Within r2SCAN+rVV10, SnGa4As2Se in No. 121 is found to have a volume of 24.5 Å³/atom.